{"formula": "gaseous MoCl5(hmds)", "case": "name: (bis(trimethylsilyl)amido)pentachloromolybdenum", "xc": "ωB97M-V//ωB97X-D3(BJ)", "proportion of Mo 4d character in the extra electron's orbital in the optimised anion structure [%]": 63, "proportion of Cl 3p character in the extra electron's orbital in the optimised anion structure [%]": 34, "excess-electron orbital RMS radius (optimised anion) [Å]": 1.7}